CaAuZn$_3$ (C2/c)
functional: DFT (r2SCAN)
density of states within about 0.4 eV of the Fermi energy: 0.418 states/eV per atom